First-principles data

We ran r²SCAN with semicore states on an O atom (bonded to 1 Ga and 3 Zn at 1.92 to 2.02 Å) in amorphous InGaZnO_x (In/Ga/Zn molar ratio 1/1/2) (quenched structure 3, no defects) (remark: such values missed their lab check; a learned potential made the glass) and found that its ¹⁷O quadrupole coupling constant (C_Q) is 0.97 MHz.

When C on O's site next to C on Si's site in alpha-quartz SiO2 [P3221] (charge -1, spin 1/2, about C1 symmetry, nucleus: Si with 4 O at 1.65 to 1.75 Å and 1 C at 2.08 Å, 2.08 Å from the atom with the most spin) is calculated with PBEsol on HSE06 geometries (remark: this charge is never the stable one), the site spin magnetisation (Voronoi-cell integration) is -0.004 electrons.

When gaseous Sb(OH)3 is calculated with PBE0-D3(BJ), the μ is 1.77 D, the energy of the highest-lying occupied molecular orbital is -8.13 eV, the calculated H-L gap is 7.11 eV, the zero-point energy (ZPE) is 103.8 kJ/mol, the S°(298 K) is 347 J/(mol K) and the harmonic wavenumber of the strongest infrared band is 624 cm-1.

We ran r²SCAN on an O atom (neighbours Ga at 1.92 Å (which has 4 O), Zn at 1.94 Å (4 O), Zn at 1.99 Å (4 O), Zn at 2.06 Å (4 O); 2.96 Å from the defect) at interstitial H (charge -1; as H on metal; nearest metals Zn at 1.7 Å, In at 2.0 Å, Zn at 2.4 Å, Zn at 3.1 Å and Ga at 3.3 Å) in amorphous InGaZnO_x (In/Ga/Zn molar ratio 1/1/4) (remark: not checked against measurements; a learned potential made the glass; usually not the lowest form at this charge; without the cell's charged background, about 0.2 eV higher per unit of positive charge; with the core hole its sign may differ) and found that its initial-state chemical shift of the O 1s binding energy from its mean in the defect-free film is 0.18 eV and its change in the atom's initial-state O 1s binding energy on introducing the defect is 0.55 eV.

We ran LC-ωPBE-D3(BJ)/SMD//B3LYP-D4 on the aqueous cleavage of the Si-Br bond of SiH2(SiH3)-Br (a cluster model of silicon after a halogen's etch) by acid hydrolysis with H3O⁺ (3 further explicit waters, etchant at 1 mol/L, associative path) (remark: this method missed its lab check; the change with temperature is unreliable; rough, as its top isn't a saddle; probably too high, as the hydronium must stay beside the bond) and found that its lg(k/s⁻¹) per bond from Eyring theory at 80 °C and c(etchant) = 1 mol/L is 2.9 and its lg(k/s⁻¹) per bond from Eyring theory at 160 °C and c(etchant) = 1 mol/L is 2.8.

When dicarbonyl(methylcyclopentadienyl)(nitrosyl)molybdenum adsorbed on TiN(111) covered by a complete O layer continuing the N sublattice, with H on one third of the O atoms (A = 0.93 nm² per cell) is calculated with transition-state theory on rev-vdW-DF2//r²SCAN+rVV10 (remark: not checked against measurements), the Arrhenius E_des for intact molecular desorption at 250 °C is 0.70 eV, the log10 of the rate constant for non-dissociative desorption in s⁻¹ at 150 °C is 9.8, the log10 of the rate constant for non-dissociative desorption in s⁻¹ at 250 °C is 11.4 and the log10 of the rate constant for non-dissociative desorption in s⁻¹ at 350 °C is 12.5.

When a Ru interstitial in sinoite (disilicon dinitride oxide) is calculated with r²SCAN with HSE06 band edges (remark: a lower state may be missing; less sure for a partly filled d or f shell; a charge may not be stable; an unsure finite-size correction; the carriers may be the host's own; the host's gap may be too narrow), the (2-/3-) triple acceptor level above the valence band is 6.57 eV and the (2-/3-) triple acceptor level below the conduction band is 0.04 eV.

We ran HSE on WSi2N4 (monolayer, freestanding) with Si in place of one inner N atom and found that its charge state with the lowest formation energy at midgap EF is -1 e, its q_max (stable charge states) is 0.00 e and its q_min (stable charge states) is -1 e.

We ran r²SCAN on the Si adatom on ZrSi2(001) (C49 structure, Si/Zr termination) (unreconstructed) (remark: not checked against measurements; uses lower magnetic states in which it wasn't relaxed; this ideal face wouldn't be stable in equilibrium) and found that its attempt frequency ν0 (Vineyard) along [100] is 11 THz and its imaginary frequency at the top of the migration barrier along [100], given as a positive number is 2.4 THz.

When Al(C2H5)* + H* -> Al* + C2H6* on NiAl(110) (Al/Ni termination) is calculated with optB88-vdW//rev-vdW-DF2 (remark: the same calculation in rev-vdW-DF2 missed its lab check), the E_act vs. separately adsorbed reactants is 1.73 eV.

We ran LAK ΔSCF on r²SCAN geometries on an O atom (bonded to 2 Hf at 1.91 to 2.03 Å with an angle of 126°; 4.3 Å into the amorphous HfO2 from the electrode's outer plane) in a stack of amorphous HfO2 between TiN(001) electrodes (remark: atoms' shifts narrowly missed their lab check; one small model of the interface; the stack has a lower, rebuilt form; the shift's zero is unsure by a few tenths of an eV) and found that its O 1s binding energy shift relative to the average in amorphous HfO2 at 3 to 5.5 Å from the metal is -0.61 eV.

When the reaction O-H* + Hf(NEtMe)4 → O-Hf(NEtMe)3* + HNEtMe (Hf(NEtMe)4 = tetrakis(ethylmethylamido)hafnium) at a full inhibitor layer of bis(dimethylamino)dimethylsilane (bound by SiMe2(NMe2)2 + H* → SiC4H12N* + C2H7N; 1.7 per nm²) on amorphous HfO2 with 6.7 OH/nm² (lateral cell area 1.19 nm², under 10 Pa of gas) is calculated with transition-state theory on ωB97M-V//r²SCAN+rVV10 (remark: not checked against measurements; a surface atom is drawn up, over an unknown barrier; one patch of a glass that a learned potential made; with estimated vibrations), the Ea,des of the gaseous product at 250 °C (Arrhenius) is 0.59 eV and the log10(k_des/s⁻¹) of the gaseous product at 250 °C is 9.2.

We ran transition-state theory on rev-vdW-DF2//r²SCAN+rVV10 on the etch step *RuF3 + *F → RuF4(g) (the Ru is an adatom, and takes F from the terrace) on Ru(0001) whose terrace holds 1.0 F atoms per nm² (surface area of 1.01 nm² per cell) (remark: not checked against measurements; a higher saddle may lie on the way; a structure isn't fully relaxed; the products lie above the transition state) and found that its base-10 logarithm of the rate constant over the barrier, in s⁻¹, at 25 °C is 1.7, its base-10 logarithm of the rate constant over the barrier, in s⁻¹, at 250 °C is 6.4 and its base-10 logarithm of the rate constant over the barrier, in s⁻¹, at 600 °C is 8.8.

When Ag impurity in the Σ17 (410)/[001] symmetrical tilt grain boundary of fcc Cu (solute replacing Cu at 1.1 Å from the GB plane, coverage of 1 atom per 0.79 nm²) is calculated with r²SCAN (remark: this method missed its lab check), the segregation energy ΔE_seg from a bulk Cu substitutional site (negative if bound) is -0.14 eV.

We ran rev-vdW-DF2 on the dissociation step *CH3NC → *CH3N + *C on the Al-terminated (100) facet of RuAl and found that its TS C···N distance (bond cleavage) is 2.44 Å, its imaginary frequency of the transition state (magnitude, rigid slab) is 103 cm-1, its net QTAIM charge on the adsorbate in the transition state is -3.05 e and its ZPE(TS) − ZPE(reactant state) is -0.07 eV.

We ran RPBE at r²SCAN's lattice on a Mg dopant on a Si site in 4H-silicon carbide (4H polytype, charge -2, C3v symmetry, local vibrational mode: the highest of 4, mostly of atoms other than the defect's Mg, 2-fold degenerate) (remark: may lie within the host's longitudinal optical band) and found that its harmonic frequency is 957 cm-1.

When the reaction F* + BF2* → BF3 (ligand's removal by a reducing agent's fragment; following BF3 → BF2* + F*; the grafted B is bonded to two W of the surface) on adsorbate-free W(110) (A = 1.13 nm² per surface cell) is calculated with r²SCAN+rVV10, the d(B–F) at the TS (bond formed) is 2.00 Å, the TS bond length of the shorter of the two B–W bonds that are cleaved is 2.34 Å, the R(B-W) in the transition-state geometry, longer of the two bonds broken is 2.59 Å, the TS bond length r(F–W), shortest of 3 bonds broken in the reaction is 1.98 Å, the TS bond length r(F–W), longest of 3 bonds broken in the reaction is 3.28 Å and the lower bound on the imaginary vibrational wavenumber of the transition state is 264 cm-1.

When the silylation channel of the gas-phase Co(CH2CHCH2)(CO)3 + Si2H6 reaction leading to Co(SiH3)(CO)3 + SiH3CH2CHCH2 is calculated with ωB97X-D3(BJ), the Co-Si distance (new bond, first product) is 2.32 Å, the Co-Si Mayer BO (bond formed, product 1) is 0.73, the net atomic charge of Co in the first product by Hirshfeld partitioning is -0.08 e, the distance between the newly bonded Si and C atoms in the second product is 1.88 Å, the second-product Mayer bond order for the newly created Si–C bond is 1.03 and the Hirshfeld (stockholder) charge on the second product's Si atom is 0.31 e.

We ran HSE on a Si dangling bond, Si_3 backbonds, near the SiO2/Si0.75Ge0.25(001) interface with Si0.75Ge0.25 pseudomorphic to Si (0.8 Å into the Si0.75Ge0.25 from interface 2, total charge 0, reaction: Si• + H2 → Si-H + H) (remark: one path at one site in one model; the released atom ends up bonded, not free; an end point may not be fully relaxed; the path dips below its end; this method missed its lab check) and found that its reverse barrier is 0.86 eV and its EFS − EIS is 0.23 eV.

We ran r²SCAN on the diamond-cubic Si Σ17 (223)/[1-10] symmetric tilt GB (remark: a lower structure may exist; may depend on the cell's size) and found that its largest interstitial site radius, taken to the nearest atomic centre rather than the atom's surface is 2.86 Å.

When the gas-phase dissociative electron attachment e⁻ + Ir(OMe)3 → Ir(OMe)2 + OCH3⁻ is calculated with B2GP-PLYP-D3(BJ)//ωB97X-D3(BJ) (remark: not checked against measurements; a ground state's spin is unsure), the thermochemical threshold Eth(0 K) is 1.33 eV.

When a Ga atom (with a share of the trapped electrons; neighbours O at 1.82, 1.85 and 2.00 Å; nearest metal Ga at 2.53 Å; 1.67 Å from the defect) at an O vacancy (charge 0; the missing O was bonded to 1 In, 2 Ga and 1 Zn; nearest metals Ga at 1.6 Å, Ga at 1.7 Å, Zn at 1.8 Å, In at 2.8 Å and Ga at 3.2 Å) in amorphous In-Ga-Zn oxide (In:Ga:Zn = 1:3:6) is calculated with r²SCAN (remark: not checked against measurements; a learned potential made the glass; with the core hole its sign may differ), the initial-state chemical shift of the Ga 1s binding energy from its mean in the defect-free film is 0.35 eV and the change in the atom's initial-state Ga 1s binding energy on introducing the defect is 0.23 eV.

We ran RPBE//rev-vdW-DF2 on CH2NH(ads) on CoSi2(110) with Co/Si termination (remark: the same calculation in rev-vdW-DF2 missed its lab check on binding energies) and found that its adsorption Gibbs free energy ΔG_ads(T, p) at T = 200 °C and p = 10 Pa, harmonic approximation is -0.01 eV, its adsorption Gibbs free energy ΔG_ads(T, p) at T = 300 °C and p = 10 Pa, harmonic approximation is 0.25 eV and its adsorption Gibbs free energy ΔG_ads(T, p) at T = 400 °C and p = 10 Pa, harmonic approximation is 0.51 eV.

We ran ωB97M-V/SMD//B3LYP-D4 on the aqueous cleavage of the Ge-Si bond of Ge(OSiH3)(SiH3)2-SiH3 (a cluster model of SiGe under its native oxide) by water (3 further explicit waters, in pure water, direct path with no adduct) (remark: this method missed its lab check; the change with temperature is unreliable; ωB97M-V's barriers for Ge and SiGe are far above those from measured etch rates) and found that its ΔG‡ at 80 °C (maximum rise in G from the reactants or any prior minimum) is 174.1 kJ/mol, its log10 of the Eyring rate constant per bond (s⁻¹) in pure water at 80 °C is -12.9, its ΔG‡ at 160 °C (maximum rise in G from the reactants or any prior minimum) is 187.2 kJ/mol and its log10 of the Eyring rate constant per bond (s⁻¹) in pure water at 160 °C is -9.6.

When gaseous C5F10O (name: perfluoro(3-methyl-2-butanone)) is calculated with binary-encounter-Bethe (BEB) theory on Hartree-Fock orbitals with an ωB97M-V threshold (remark: not checked against measurements), the 100 eV total electron ionisation (EI) cross-section is 16.0 Å², the 200 eV total electron ionisation (EI) cross-section is 15.3 Å², the 500 eV total electron ionisation (EI) cross-section is 10.4 Å² and the 1000 eV total electron ionisation (EI) cross-section is 6.73 Å².

When polar orthorhombic (Pca21) ZrO2 with Nd on 6.25% of the cation sites and compensating vacancies on 1.56% of the O sites ((001) film at +2% biaxial strain, one quasi-random Zr30Nd2O63 cell, single domain, axis 1 the long one and 3 along the polarization as counted from fluorite) is calculated with r²SCAN (remark: not checked against measurements), the e33 is -2.16 C/m2, the e31 is -3.42 C/m2, the e32 is -2.30 C/m2, the e15 is -0.67 C/m2 and the e24 is 0.45 C/m2.

When the reaction Si-O + H2O → Si-OH + H-O of one molecule with one Si-O bond in non-crystalline HfSiO4 (product of attack on a representative 1.62 Å Si–O bond, attacked Si initially coordinated by 4 O, leaving O by 2 Si at 140° to that bond) is calculated with r²SCAN+rVV10 (remark: a learned potential made the glass; other bonds change too), the attacked-Si Bader charge is 3.24 e, the q_Bader(leaving O) is -1.48 e, the Bader charge on the O atom of the molecule is -1.44 e and the Bader charge of the transferred hydrogen is 0.68 e.

When a single P_Si defect 4.1 Å beneath the Si-terminated NbSi2(10-12) surface is calculated with BEEF-vdW on rescaled rev-vdW-DF2 geometries (remark: the same calculation in rev-vdW-DF2 missed its lab check on pure metals), the reaction energy of P-for-Si substitution by PH3 gas, with 3/2 H2(g) and solid Si as by-products is -0.34 eV.

We ran r²SCAN on 3C-SiC (space group F-43m) with 1.56% of the Si atoms replaced by As (7.6×10²⁰ cm⁻³) (neutral dopants in a periodic supercell, undoped r2SCAN lattice parameters, without SOC) (remark: the same calculation in HSE06 missed its lab check) and found that its rigid-band conductivity effective mass of the pure host at the same free-electron density is 0.343 m0 and its bare plasma frequency ωp of the pristine host under rigid-band n-type doping to the same carrier density is 1.74 eV.

When SiCl2(NH2)2 → SiCl(NH2)2 + Cl (gas phase) is calculated with r²SCAN-D4//ωB97X-D3(BJ) (remark: not checked against measurements), the BDE(0 K) is 4.81 eV.

When antipolar orthorhombic (Pbca) Hf0.5Zr0.5O2 with Nd on 12.5% of the cation sites and compensating vacancies on 3.12% of the O sites (stress-free, one quasi-random Hf14Zr14Nd4O62 cell) is calculated with HSE06 on r²SCAN+rVV10 geometries (remark: not checked against measurements), the ΔE relative to the polar Pca2_1 phase is 2.0 meV per formula unit.

We ran r²SCAN+rVV10 on atomic H adsorbed on GaAs(100)-(2×2), ending in As-S pairs (adsorbate density 0.78 nm^-2) (remark: not checked against measurements; a bond of the surface opens) and found that its adsorbate binding energy Eb (more negative = stronger binding) is -1.97 eV and its ΔE_ads relative to ½ H2(g) is 0.37 eV.